DFT results

| crystal | system | functional | remark | result |
|---|---|---|---|---|
| orthorhombic Hf$_{0.5}$Zr$_{0.5}$O$_2$(100) film on an amorphous SiO$_2$ substrate | O vacancy (charge 0; 1.9 Å into the amorphous SiO2 from the interface; nearest its centre are Si at 1.2 Å, Si at 1.3 Å and O at 2.1 Å) in a stack | PBEsol on HSE06 geometries | atoms' shifts narrowly missed their lab check; one small model of the interface; the alloy is an ordered stand-in | defect-induced initial-state Si 2p core-level shift for one atom 1.2 Å from the defect center 0.05 eV; defect-induced initial-state Si 2p core-level shift for one atom 1.3 Å from the defect center -0.04 eV; defect-induced initial-state O 1s core-level shift for one atom 2.1 Å from the defect center 0.18 eV; defect-induced initial-state O 1s core-level shift for one atom 2.3 Å from the defect center 0.12 eV; defect-induced initial-state O 1s binding-energy shift averaged over 2 atoms 2.5 Å from the defect center -0.01 eV; defect-induced initial-state O 1s core-level shift for one atom 2.6 Å from the defect center 0.02 eV |
| SiO$_2$ on the polar planes of SiC (4H polytype) | Si dangling bond (backed by three O) with Sb in place of the Si (charge 0; 4.8 Å into the amorphous SiO2 from the interface at the Si face (0001) of 4H-SiC; nearest its centre are Sb at 0.0 Å, O at 1.9 Å and O at 1.9 Å) in a stack | PBEsol on HSE06 geometries | atoms' shifts narrowly missed their lab check; one small model of the interface | defect-induced Si 2p XPS binding energy shift in the initial-state approximation for the one atom of the lower-valued of 2 types located 3.8 Å from the center of the defect 0.04 eV; defect-induced Si 2p XPS binding energy shift in the initial-state approximation for the one atom of the higher-valued of 2 types located 3.8 Å from the center of the defect 0.12 eV; defect-induced initial-state O 1s core-level shift for one atom 3.8 Å from the defect center -0.06 eV; defect-induced initial-state Si 2p core-level shift for one atom 4.0 Å from the defect center 0.07 eV |
| Si(001)–Si$_4$O$_5$N$_2$ interface | O vacancy (charge 0; 4.7 Å into the amorphous Si4O5N2 from the interface; nearest its centre are Si at 1.4 Å, Si at 1.4 Å and O at 2.4 Å) in a stack | PBEsol on HSE06 geometries | atoms' shifts narrowly missed their lab check; one small model of the interface | defect-induced Si 2p XPS binding energy shift in the initial-state approximation for the one atom of the lower-valued of 2 types located 1.4 Å from the center of the defect -0.03 eV; defect-induced Si 2p XPS binding energy shift in the initial-state approximation for the one atom of the higher-valued of 2 types located 1.4 Å from the center of the defect 0.05 eV; defect-induced initial-state O 1s core-level shift for one atom 2.4 Å from the defect center 0.08 eV; defect-induced initial-state O 1s core-level shift for one atom 2.5 Å from the defect center 0.09 eV; defect-induced initial-state N 1s core-level shift for one atom 2.5 Å from the defect center 0.19 eV; defect-induced initial-state N 1s core-level shift for one atom 2.6 Å from the defect center 0.08 eV |
| Si(001)–SiO$_2$ interface | C on Si's site with added H (charge -1; 3.8 Å into the Si from the interface; nearest its centre are C at 0.6 Å, H at 0.6 Å and Si at 2.1 Å) in a stack | PBEsol on HSE06 geometries | atoms' shifts narrowly missed their lab check; one small model of the interface | mean initial-state Si 2p core-level shift (CLS) in binding energy due to the defect for 2 atoms at 2.1 Å from its centre (lower in value of 2 inequivalent sets there) -0.06 eV; defect-induced Si 2p XPS binding energy shift in the initial-state approximation for the one atom of the higher-valued of 2 types located 2.1 Å from the center of the defect 0.08 eV; defect-induced initial-state Si 2p core-level shift for one atom 2.7 Å from the defect center -1.32 eV; defect-induced Si 2p XPS binding energy shift in the initial-state approximation for the one atom of the lower-valued of 2 types located 3.6 Å from the center of the defect -0.29 eV; defect-induced Si 2p XPS binding energy shift in the initial-state approximation for the one atom of the higher-valued of 2 types located 3.6 Å from the center of the defect -0.21 eV; defect-induced Si 2p XPS binding energy shift in the initial-state approximation for the one atom of the lower-valued of 2 types located 3.7 Å from the center of the defect -0.33 eV |